Computed values

Si29C31 (Cm) by a fit to the RPA's screening (on r2SCAN's bands) => range-separation parameter of the model dielectric function 1.42 Å⁻¹